Simulation summary

| Compound | Symmetry | Case | Method | Density of electronic states g(E) within roughly 0.2 eV on either side of the Fermi level [states/eV per atom] |
|---|---|---|---|---|
| ZrCoGa2 intermetallic | Cmcm | (010) face, 9.4-Å-thick slab | r2SCAN+rVV10 | 0.750 |
| calcium zinc silicide (CaZn2Si2) | I4/mmm | (100) face, 6.3-Å-thick slab | LDA | 0.468 |